Relaxed structures from a DFT study of As on Se's site in Ge4SeS3 (P-1)

They can include metastable forms and reference structures, such as a clean host or a free molecule. Learned potentials proposed many of the starting structures, and made any amorphous part.

A periodic cell (AsGe32S24Se7, charge +2, atomic moments summing to 0.7 μB), relaxed in HSE06:
64
Lattice="2.3529 -11.3034 -0.0003 -11.5463 -0.0593 -0.0006 -3.515 2.8268 -10.6645" pbc="T T T"
Ge -1.258 -7.271 -9.733
Ge -4.592 -4.592 -9.354
Ge -2.196 -1.927 -9.391
Ge -7.975 -1.775 -9.409
Ge -11.402 0.887 -9.386
Ge -5.646 1.062 -9.374
Ge -7.078 -7.361 -9.294
Ge -10.265 -4.679 -9.28
S -12.745 -5.002 -9.185
S -13.736 0.392 -9.154
S -3.483 -7.814 -9.06
S -10.354 -2.269 -9.075
S -4.592 -2.192 -9.075
S -8.029 0.646 -9.077
S -9.557 -8.063 -8.995
S -7.003 -4.976 -9.012
As -11.385 -7.971 -7.593
S -4.984 0.725 -7.065
S -4.058 -4.976 -7.017
S -10.91 0.555 -7.037
Se -6.407 -7.796 -6.907
Se -1.705 -2.235 -6.91
Se -7.46 -2.077 -6.92
S -9.745 -4.879 -6.827
Ge -1.666 -4.748 -6.793
Ge -2.56 0.936 -6.848
Ge -3.913 -7.353 -6.698
Ge -10.728 -1.839 -6.7
Ge -4.933 -1.683 -6.719
Ge -8.544 0.961 -6.736
Ge -7.354 -4.58 -6.622
Ge -9.838 -7.003 -5.792
Ge -4.166 -9.536 -3.966
Ge -11.094 -3.756 -3.977
Ge -5.339 -3.826 -3.968
Ge -8.816 -1.129 -4.01
Ge -3.102 -1.078 -3.997
Ge -9.897 -9.575 -3.931
Ge -7.658 -6.865 -3.901
Ge -2.114 -6.724 -3.905
Se -5.201 -6.39 -3.756
Se -12.115 -0.76 -3.77
Se -6.317 -0.744 -3.761
Se -11.109 -6.327 -3.704
S -8.712 -3.527 -3.658
S -2.967 -3.482 -3.67
S -7.549 -9.211 -3.62
S -1.814 -9.097 -3.645
S -4.643 -9.19 -1.583
S 1.103 -9.149 -1.576
S -8.083 -6.378 -1.612
S -2.376 -6.289 -1.562
S -5.795 -3.532 -1.607
S -0.034 -3.496 -1.62
S -9.218 -0.727 -1.634
S -3.468 -0.649 -1.633
Ge -6.989 -9.653 -1.267
Ge -1.315 -9.568 -1.303
Ge -8.177 -3.918 -1.315
Ge -2.451 -3.842 -1.318
Ge -11.579 -1.153 -1.29
Ge -5.841 -1.108 -1.267
Ge -4.739 -6.766 -1.231
Ge -10.394 -6.822 -1.127

A periodic cell (AsGe32S24Se7, charge +1), relaxed in HSE06:
64
Lattice="2.3529 -11.3034 -0.0003 -11.5463 -0.0593 -0.0006 -3.515 2.8268 -10.6645" pbc="T T T"
Ge -1.238 -7.304 -9.72
Ge -2.202 -1.912 -9.382
Ge -8.006 -1.755 -9.426
Ge -11.479 0.965 -9.351
Ge -5.68 1.052 -9.365
Ge -10.297 -4.633 -9.334
Ge -4.583 -4.622 -9.345
Ge -7.154 -7.385 -9.229
S -12.756 -4.997 -9.189
S -3.516 -7.824 -9.09
S -10.383 -2.216 -9.087
S -4.597 -2.215 -9.068
S -13.793 0.411 -9.117
S -8.058 0.657 -9.064
S -7.002 -5.004 -9.014
S -9.668 -8.019 -8.872
As -11.579 -7.946 -7.485
S -4.036 -5.003 -7.017
S -10.936 0.567 -7.019
S -5.059 0.699 -7.045
Se -6.38 -7.795 -6.873
S -9.818 -4.87 -6.897
Se -1.706 -2.244 -6.901
Se -7.49 -2.085 -6.936
Ge -1.632 -4.761 -6.811
Ge -2.641 0.945 -6.797
Ge -3.872 -7.384 -6.746
Ge -10.737 -1.835 -6.703
Ge -4.973 -1.706 -6.713
Ge -8.572 0.963 -6.71
Ge -7.435 -4.589 -6.633
Ge -9.766 -7.09 -5.946
Ge -9.894 -9.553 -3.973
Ge -4.148 -9.528 -3.973
Ge -5.284 -3.859 -3.96
Ge -11.061 -3.811 -3.979
Ge -8.82 -1.131 -3.982
Ge -3.074 -1.098 -4.007
Ge -7.637 -6.761 -3.872
Ge -2.022 -6.715 -3.913
Se -12.102 -0.756 -3.801
Se -6.317 -0.741 -3.759
S -7.55 -9.163 -3.665
S -1.786 -9.107 -3.672
Se -11.005 -6.371 -3.73
Se -5.123 -6.4 -3.737
S -2.92 -3.496 -3.656
S -8.689 -3.526 -3.64
S -4.628 -9.191 -1.599
S 1.128 -9.16 -1.612
S -2.297 -6.306 -1.562
S -5.769 -3.529 -1.6
S -0.003 -3.495 -1.624
S -9.243 -0.689 -1.626
S -3.45 -0.657 -1.645
S -8.023 -6.377 -1.518
Ge -7.013 -9.594 -1.327
Ge -1.282 -9.566 -1.333
Ge -8.15 -3.924 -1.285
Ge -2.397 -3.87 -1.306
Ge -11.61 -1.14 -1.315
Ge -5.823 -1.106 -1.272
Ge -10.36 -6.834 -1.151
Ge -4.67 -6.773 -1.241

A periodic cell (AsGe32S24Se7, atomic moments summing to 0.6 μB), relaxed in HSE06:
64
Lattice="2.3529 -11.3034 -0.0003 -11.5463 -0.0593 -0.0006 -3.515 2.8268 -10.6645" pbc="T T T"
Ge -6.865 -7.438 -9.364
Ge -1.105 -7.372 -9.439
Ge -10.285 -4.617 -9.389
Ge -4.517 -4.622 -9.353
Ge -8.035 -1.779 -9.418
Ge -2.227 -1.735 -9.358
Ge -5.698 1.007 -9.382
Ge -11.476 1.035 -9.306
S -3.44 -7.866 -9.136
S -12.687 -5.028 -9.146
S -10.407 -2.202 -9.077
S -8.084 0.636 -9.073
S -9.222 -7.864 -8.977
S -6.899 -5.027 -9.028
S -4.601 -2.213 -9.041
S -13.851 0.615 -8.99
As -0.625 -7.738 -7.021
S -3.911 -5.078 -7.016
S -9.801 -4.976 -7.027
S -10.916 0.616 -6.985
S -5.213 0.641 -7.032
Se -6.271 -7.815 -6.909
Se -1.728 -2.174 -6.894
Se -7.536 -2.148 -6.927
Ge -3.726 -7.457 -6.788
Ge -1.547 -4.733 -6.787
Ge -7.438 -4.667 -6.679
Ge -10.776 -1.789 -6.702
Ge -5.032 -1.742 -6.693
Ge -8.539 0.97 -6.703
Ge -9.704 -7.365 -6.615
Ge -2.857 1.067 -6.638
Ge -9.945 -9.528 -3.981
Ge -4.183 -9.506 -3.977
Ge -8.866 -1.124 -3.966
Ge -3.095 -1.103 -3.963
Ge -7.722 -6.75 -3.928
Ge -1.964 -6.711 -3.94
Ge -11.102 -3.854 -3.947
Ge -5.312 -3.854 -3.942
Se -10.981 -6.392 -3.757
S -1.816 -9.117 -3.672
Se -5.195 -6.378 -3.727
Se -12.14 -0.743 -3.714
Se -6.362 -0.722 -3.729
S -7.59 -9.145 -3.614
S -8.729 -3.515 -3.636
S -2.942 -3.502 -3.627
S -4.664 -9.164 -1.614
S 1.086 -9.115 -1.633
S -8.123 -6.332 -1.567
S -2.321 -6.309 -1.577
S -5.802 -3.522 -1.588
S -0.026 -3.48 -1.579
S -9.265 -0.682 -1.598
S -3.495 -0.643 -1.598
Ge -7.038 -9.588 -1.282
Ge -1.284 -9.531 -1.322
Ge -4.702 -6.748 -1.252
Ge 1.043 -6.706 -1.266
Ge -8.198 -3.91 -1.277
Ge -2.416 -3.887 -1.285
Ge -11.622 -1.115 -1.234
Ge -5.854 -1.101 -1.236

A periodic cell (AsGe32S24Se7, charge -1), relaxed in HSE06:
64
Lattice="2.3529 -11.3034 -0.0003 -11.5463 -0.0593 -0.0006 -3.515 2.8268 -10.6645" pbc="T T T"
Ge -6.864 -7.452 -9.382
Ge -10.282 -4.628 -9.378
Ge -4.49 -4.639 -9.356
Ge -8.042 -1.768 -9.424
Ge -2.24 -1.734 -9.392
Ge -11.513 1.045 -9.362
Ge -5.717 1.031 -9.372
Ge -1.019 -7.449 -9.303
S -9.239 -7.853 -9.054
S -3.443 -7.863 -9.117
S -12.656 -5.051 -9.11
S -6.883 -5.028 -9.062
S -10.405 -2.206 -9.084
S -4.605 -2.222 -9.066
S -13.886 0.615 -9.051
S -8.113 0.644 -9.079
S -3.912 -5.069 -7.024
S -9.767 -5.008 -7.031
S -10.963 0.628 -7.022
S -5.21 0.642 -7.026
Se -6.339 -7.805 -6.918
Se -7.523 -2.155 -6.944
Se -1.743 -2.143 -6.931
As -0.663 -7.717 -6.834
Ge -3.771 -7.472 -6.765
Ge -1.54 -4.7 -6.758
Ge -9.717 -7.42 -6.675
Ge -7.41 -4.68 -6.717
Ge -10.802 -1.768 -6.721
Ge -5.022 -1.735 -6.719
Ge -8.592 0.984 -6.714
Ge -2.842 1.089 -6.671
Ge -1.838 -6.814 -4.126
Ge -9.921 -9.543 -3.994
Ge -4.135 -9.518 -3.97
Ge -7.687 -6.77 -3.987
Ge -11.095 -3.878 -3.962
Ge -5.298 -3.868 -3.964
Ge -8.874 -1.114 -3.951
Ge -3.086 -1.104 -3.976
Se -10.914 -6.406 -3.752
S -7.555 -9.165 -3.653
S -1.758 -9.194 -3.666
Se -5.171 -6.386 -3.738
S -8.724 -3.508 -3.654
Se -12.128 -0.76 -3.719
Se -6.362 -0.74 -3.733
S -2.936 -3.505 -3.647
S -2.279 -6.336 -1.674
S -4.614 -9.176 -1.614
S 1.144 -9.138 -1.635
S -8.087 -6.333 -1.607
S -5.795 -3.53 -1.605
S -0.011 -3.505 -1.604
S -9.26 -0.672 -1.585
S -3.483 -0.669 -1.6
Ge -7.012 -9.559 -1.292
Ge -1.23 -9.549 -1.311
Ge -10.457 -6.788 -1.258
Ge -4.625 -6.759 -1.271
Ge -8.186 -3.925 -1.305
Ge -2.393 -3.948 -1.311
Ge -11.621 -1.134 -1.213
Ge -5.844 -1.113 -1.247

A periodic cell (AsGe32S24Se7, charge +3), relaxed in HSE06:
64
Lattice="2.3529 -11.3034 -0.0003 -11.5463 -0.0593 -0.0006 -3.515 2.8268 -10.6645" pbc="T T T"
Ge -1.275 -7.238 -9.774
Ge -4.606 -4.561 -9.367
Ge -2.215 -1.907 -9.398
Ge -7.966 -1.796 -9.396
Ge -11.354 0.835 -9.399
Ge -5.624 1.056 -9.384
Ge -7.002 -7.341 -9.342
S -12.737 -4.991 -9.202
Ge -10.247 -4.718 -9.235
S -13.709 0.41 -9.161
S -9.465 -8.089 -9.051
S -3.466 -7.807 -9.081
S -10.344 -2.317 -9.061
S -4.609 -2.165 -9.077
S -8.012 0.632 -9.091
S -7.005 -4.958 -9.006
As -11.207 -7.957 -7.609
S -4.943 0.751 -7.072
S -4.07 -4.969 -7.035
S -10.887 0.549 -7.047
Se -6.402 -7.812 -6.946
Se -1.708 -2.219 -6.924
Se -7.446 -2.078 -6.91
Ge -2.508 0.94 -6.853
S -9.688 -4.88 -6.752
Ge -1.691 -4.728 -6.799
Ge -8.512 0.946 -6.754
Ge -3.916 -7.343 -6.709
Ge -10.726 -1.839 -6.693
Ge -4.915 -1.66 -6.714
Ge -7.294 -4.576 -6.611
Ge -9.868 -6.912 -5.662
Ge -4.148 -9.551 -3.981
Ge -5.393 -3.791 -3.976
Ge -11.125 -3.699 -3.964
Ge -8.807 -1.114 -4.03
Ge -3.119 -1.072 -3.993
Ge -9.9 -9.605 -3.877
Ge -7.697 -6.976 -3.93
Ge -2.167 -6.753 -3.914
Se -5.313 -6.385 -3.798
Se -6.304 -0.752 -3.762
Se -11.181 -6.279 -3.668
S -8.735 -3.508 -3.67
S -3.01 -3.485 -3.688
Se -12.118 -0.773 -3.742
S -7.549 -9.26 -3.592
S -1.802 -9.105 -3.622
S -8.154 -6.354 -1.726
S -4.633 -9.194 -1.589
S -2.455 -6.284 -1.581
S -5.818 -3.54 -1.613
S -0.062 -3.499 -1.61
S -9.194 -0.753 -1.631
S -3.469 -0.662 -1.623
S 1.111 -9.153 -1.512
Ge -1.329 -9.59 -1.27
Ge -8.203 -3.891 -1.34
Ge -2.508 -3.832 -1.332
Ge -11.555 -1.168 -1.262
Ge -5.843 -1.116 -1.26
Ge -6.94 -9.7 -1.213
Ge -4.802 -6.773 -1.245
Ge -10.428 -6.802 -1.093

A periodic cell (AsGe32S24Se7, charge +2, atomic moments summing to 0.7 μB), relaxed in DD-RSH-CAM:
64
Lattice="2.3529 -11.3034 -0.0003 -11.5463 -0.0593 -0.0006 -3.515 2.8268 -10.6645" pbc="T T T"
Ge -1.249 -7.271 -9.721
Ge -4.593 -4.59 -9.351
Ge -2.198 -1.929 -9.386
Ge -7.975 -1.777 -9.403
Ge -11.408 0.885 -9.383
Ge -5.651 1.063 -9.37
Ge -7.086 -7.354 -9.285
Ge -10.264 -4.678 -9.27
S -12.737 -5.006 -9.186
S -13.732 0.383 -9.155
S -3.466 -7.819 -9.052
S -10.346 -2.276 -9.069
S -4.586 -2.197 -9.071
S -8.028 0.638 -9.073
S -9.554 -8.074 -8.992
S -6.997 -4.977 -9.007
As -11.381 -7.973 -7.598
S -4.979 0.714 -7.075
S -4.048 -4.981 -7.027
S -10.908 0.54 -7.047
Se -6.399 -7.803 -6.918
Se -1.701 -2.241 -6.917
Se -7.454 -2.086 -6.927
Ge -2.565 0.938 -6.863
S -9.736 -4.884 -6.824
Ge -1.665 -4.746 -6.807
Ge -3.913 -7.349 -6.704
Ge -10.731 -1.845 -6.707
Ge -4.933 -1.685 -6.727
Ge -8.552 0.957 -6.747
Ge -7.354 -4.582 -6.629
Ge -9.845 -6.999 -5.79
Ge -4.165 -9.535 -3.953
Ge -11.091 -3.754 -3.962
Ge -5.34 -3.828 -3.956
Ge -8.815 -1.132 -4.004
Ge -3.1 -1.083 -3.991
Ge -9.896 -9.571 -3.919
Ge -7.662 -6.865 -3.898
Ge -2.113 -6.726 -3.896
Se -5.21 -6.385 -3.751
Se -12.121 -0.751 -3.765
Se -6.324 -0.736 -3.755
Se -11.11 -6.323 -3.707
S -2.975 -3.48 -3.661
S -7.556 -9.206 -3.617
S -1.82 -9.092 -3.634
S -8.717 -3.521 -3.649
S -4.649 -9.182 -1.585
S 1.103 -9.139 -1.578
S -8.088 -6.375 -1.62
S -2.383 -6.282 -1.564
S -5.802 -3.523 -1.609
S -0.039 -3.485 -1.62
S -9.222 -0.72 -1.641
S -3.472 -0.644 -1.641
Ge -6.989 -9.652 -1.275
Ge -1.307 -9.57 -1.306
Ge -8.174 -3.921 -1.318
Ge -2.45 -3.841 -1.32
Ge -11.577 -1.147 -1.297
Ge -5.838 -1.105 -1.273
Ge -4.74 -6.764 -1.239
Ge -10.391 -6.818 -1.139

A periodic cell (AsGe32S24Se7, charge +1), relaxed in DD-RSH-CAM:
64
Lattice="2.3529 -11.3034 -0.0003 -11.5463 -0.0593 -0.0006 -3.515 2.8268 -10.6645" pbc="T T T"
Ge -1.232 -7.301 -9.714
Ge -2.206 -1.915 -9.374
Ge -8.01 -1.757 -9.421
Ge -5.684 1.053 -9.359
Ge -10.296 -4.631 -9.326
Ge -4.584 -4.621 -9.341
Ge -11.483 0.962 -9.348
Ge -7.161 -7.379 -9.222
S -12.749 -4.999 -9.192
S -3.502 -7.828 -9.086
S -10.378 -2.22 -9.084
S -4.593 -2.222 -9.064
S -13.789 0.402 -9.116
S -8.056 0.649 -9.061
S -6.996 -5.007 -9.013
S -9.663 -8.033 -8.868
As -11.577 -7.946 -7.491
S -5.051 0.692 -7.054
S -4.025 -5.007 -7.027
S -10.932 0.551 -7.029
Se -6.375 -7.802 -6.885
S -9.807 -4.874 -6.898
Se -1.699 -2.251 -6.906
Se -7.483 -2.092 -6.945
Ge -3.871 -7.382 -6.757
Ge -1.63 -4.761 -6.828
Ge -2.644 0.948 -6.811
Ge -10.739 -1.841 -6.712
Ge -4.974 -1.705 -6.722
Ge -8.578 0.961 -6.722
Ge -7.433 -4.589 -6.644
Ge -9.774 -7.086 -5.947
Ge -9.894 -9.549 -3.96
Ge -4.148 -9.526 -3.958
Ge -11.06 -3.81 -3.963
Ge -8.819 -1.135 -3.974
Ge -3.072 -1.103 -4.001
Ge -7.641 -6.766 -3.866
Ge -2.02 -6.72 -3.903
Ge -5.284 -3.858 -3.947
Se -12.108 -0.747 -3.796
Se -6.325 -0.732 -3.753
S -7.558 -9.161 -3.658
S -1.793 -9.104 -3.657
Se -11.009 -6.368 -3.73
Se -5.132 -6.393 -3.733
S -8.696 -3.523 -3.63
S -2.929 -3.493 -3.646
S -3.453 -0.653 -1.652
S -4.635 -9.181 -1.6
S 1.125 -9.151 -1.613
S -2.299 -6.301 -1.564
S -5.777 -3.517 -1.601
S -0.01 -3.486 -1.623
S -9.247 -0.684 -1.633
S -8.026 -6.374 -1.524
Ge -7.011 -9.595 -1.332
Ge -1.276 -9.569 -1.334
Ge -8.147 -3.926 -1.288
Ge -2.396 -3.871 -1.308
Ge -11.608 -1.135 -1.321
Ge -5.819 -1.101 -1.278
Ge -10.357 -6.83 -1.162
Ge -4.668 -6.77 -1.249

A periodic cell (AsGe32S24Se7, atomic moments summing to 0.6 μB), relaxed in DD-RSH-CAM:
64
Lattice="2.3529 -11.3034 -0.0003 -11.5463 -0.0593 -0.0006 -3.515 2.8268 -10.6645" pbc="T T T"
Ge -6.876 -7.441 -9.357
Ge -1.112 -7.373 -9.431
Ge -10.288 -4.61 -9.385
Ge -8.044 -1.78 -9.411
Ge -2.237 -1.736 -9.352
Ge -5.701 1.01 -9.378
Ge -4.519 -4.617 -9.347
Ge -11.479 1.041 -9.302
S -3.441 -7.869 -9.137
S -12.682 -5.034 -9.148
S -10.409 -2.202 -9.076
S -8.08 0.629 -9.072
S -9.223 -7.866 -8.975
S -6.893 -5.036 -9.028
S -4.604 -2.215 -9.035
S -13.844 0.608 -8.991
As -0.62 -7.739 -7.03
S -3.908 -5.092 -7.027
S -9.799 -4.988 -7.038
S -10.912 0.606 -6.997
S -5.207 0.633 -7.044
Se -6.259 -7.818 -6.922
Se -1.714 -2.176 -6.907
Se -7.522 -2.149 -6.937
Ge -3.722 -7.463 -6.796
Ge -1.554 -4.733 -6.803
Ge -7.445 -4.664 -6.695
Ge -10.771 -1.792 -6.71
Ge -5.028 -1.742 -6.696
Ge -8.543 0.972 -6.717
Ge -2.86 1.07 -6.656
Ge -9.707 -7.369 -6.621
Ge -9.939 -9.529 -3.966
Ge -4.177 -9.507 -3.961
Ge -8.87 -1.121 -3.961
Ge -3.099 -1.102 -3.958
Ge -7.727 -6.746 -3.924
Ge -1.966 -6.71 -3.934
Ge -11.095 -3.855 -3.927
Ge -5.309 -3.854 -3.924
S -1.818 -9.108 -3.659
Se -10.994 -6.388 -3.743
Se -5.209 -6.375 -3.715
Se -12.153 -0.741 -3.704
Se -6.376 -0.719 -3.719
S -7.592 -9.133 -3.603
S -8.73 -3.505 -3.627
S -2.945 -3.493 -3.617
S -4.667 -9.156 -1.614
S 1.082 -9.109 -1.633
S -8.124 -6.332 -1.57
S -2.318 -6.309 -1.579
S -5.808 -3.513 -1.586
S -0.031 -3.472 -1.576
S -9.263 -0.679 -1.601
S -3.493 -0.64 -1.601
Ge -7.032 -9.592 -1.287
Ge -1.28 -9.535 -1.325
Ge -10.497 -6.766 -1.272
Ge -4.692 -6.745 -1.257
Ge -8.196 -3.916 -1.283
Ge -2.413 -3.893 -1.289
Ge -11.613 -1.113 -1.241
Ge -5.845 -1.097 -1.243

A periodic cell (AsGe32S24Se7, charge -1), relaxed in DD-RSH-CAM:
64
Lattice="2.3529 -11.3034 -0.0003 -11.5463 -0.0593 -0.0006 -3.515 2.8268 -10.6645" pbc="T T T"
Ge -6.876 -7.455 -9.375
Ge -10.287 -4.622 -9.371
Ge -4.496 -4.634 -9.351
Ge -8.051 -1.771 -9.417
Ge -2.25 -1.736 -9.385
Ge -5.718 1.037 -9.367
Ge -11.513 1.053 -9.357
Ge -1.032 -7.449 -9.294
S -3.448 -7.865 -9.116
S -12.652 -5.058 -9.111
S -6.881 -5.037 -9.061
S -10.407 -2.206 -9.082
S -4.608 -2.224 -9.062
S -13.877 0.608 -9.051
S -8.106 0.635 -9.081
S -9.244 -7.853 -9.049
S -3.909 -5.082 -7.035
S -9.766 -5.019 -7.039
Se -7.507 -2.157 -6.955
S -10.959 0.619 -7.033
S -5.203 0.633 -7.037
Se -6.324 -7.809 -6.93
Se -1.728 -2.146 -6.941
As -0.652 -7.716 -6.838
Ge -3.765 -7.476 -6.771
Ge -1.547 -4.701 -6.774
Ge -9.712 -7.423 -6.678
Ge -7.417 -4.678 -6.731
Ge -10.796 -1.77 -6.726
Ge -5.016 -1.737 -6.722
Ge -8.596 0.985 -6.731
Ge -2.846 1.091 -6.687
Ge -1.84 -6.812 -4.121
Ge -9.917 -9.545 -3.979
Ge -4.13 -9.519 -3.954
Ge -7.691 -6.771 -3.982
Ge -3.09 -1.104 -3.97
Ge -11.089 -3.88 -3.946
Ge -5.294 -3.869 -3.949
Ge -8.879 -1.113 -3.947
S -1.761 -9.184 -3.656
Se -10.925 -6.404 -3.746
Se -5.186 -6.383 -3.726
Se -12.141 -0.758 -3.71
Se -6.378 -0.736 -3.721
S -7.558 -9.157 -3.644
S -8.728 -3.498 -3.644
S -2.94 -3.497 -3.636
S -2.277 -6.334 -1.679
S -4.618 -9.167 -1.614
S 1.139 -9.129 -1.635
S -8.084 -6.333 -1.612
S -5.8 -3.52 -1.605
S -0.017 -3.497 -1.603
S -9.256 -0.67 -1.589
S -3.481 -0.667 -1.603
Ge -7.008 -9.564 -1.297
Ge -1.227 -9.554 -1.316
Ge -10.448 -6.784 -1.267
Ge -4.616 -6.757 -1.278
Ge -2.391 -3.952 -1.314
Ge -8.184 -3.931 -1.31
Ge -5.835 -1.109 -1.254
Ge -11.611 -1.131 -1.22

A periodic cell (AsGe32S24Se7, charge +3), relaxed in DD-RSH-CAM:
64
Lattice="2.3529 -11.3034 -0.0003 -11.5463 -0.0593 -0.0006 -3.515 2.8268 -10.6645" pbc="T T T"
Ge -1.262 -7.239 -9.763
Ge -4.605 -4.564 -9.363
Ge -2.215 -1.913 -9.395
Ge -7.961 -1.796 -9.391
Ge -11.361 0.833 -9.396
Ge -5.629 1.054 -9.381
Ge -7.011 -7.334 -9.333
S -12.729 -4.999 -9.2
Ge -10.247 -4.719 -9.23
S -13.704 0.396 -9.164
S -3.444 -7.815 -9.074
S -10.33 -2.325 -9.054
S -4.599 -2.175 -9.07
S -8.012 0.626 -9.088
S -9.466 -8.101 -9.046
S -6.998 -4.959 -8.999
As -11.214 -7.961 -7.62
S -10.884 0.535 -7.057
S -4.938 0.737 -7.083
Se -6.391 -7.82 -6.956
S -4.056 -4.973 -7.043
Se -1.706 -2.228 -6.932
Se -7.441 -2.089 -6.915
Ge -2.513 0.941 -6.872
S -9.682 -4.89 -6.753
Ge -1.687 -4.73 -6.809
Ge -8.517 0.941 -6.763
Ge -3.912 -7.339 -6.718
Ge -10.731 -1.844 -6.702
Ge -4.918 -1.664 -6.721
Ge -7.298 -4.58 -6.615
Ge -9.875 -6.916 -5.663
Ge -4.15 -9.548 -3.966
Ge -5.392 -3.795 -3.965
Ge -11.122 -3.697 -3.954
Ge -8.805 -1.115 -4.022
Ge -3.116 -1.077 -3.988
Ge -9.9 -9.598 -3.864
Ge -7.7 -6.969 -3.922
Ge -2.165 -6.754 -3.908
Se -5.317 -6.38 -3.79
Se -6.309 -0.742 -3.756
Se -11.181 -6.275 -3.675
S -8.742 -3.5 -3.661
S -3.015 -3.481 -3.682
Se -12.124 -0.76 -3.736
S -7.557 -9.25 -3.585
S -1.811 -9.1 -3.611
S -8.161 -6.348 -1.726
S -4.645 -9.188 -1.589
S -2.462 -6.274 -1.587
S -5.825 -3.532 -1.616
S -0.064 -3.486 -1.612
S -9.198 -0.743 -1.635
S -3.475 -0.655 -1.631
S 1.106 -9.14 -1.514
Ge -1.325 -9.591 -1.271
Ge -4.804 -6.77 -1.252
Ge -8.201 -3.891 -1.342
Ge -2.506 -3.828 -1.336
Ge -11.553 -1.16 -1.269
Ge -5.841 -1.114 -1.267
Ge -6.944 -9.697 -1.22
Ge -10.428 -6.794 -1.104
